Calculated properties

- HfTiSSe3 (C2/m): r2SCAN+D3(BJ) mean Ti–neighbor distance (6 nearest neighbors) 2.565 Å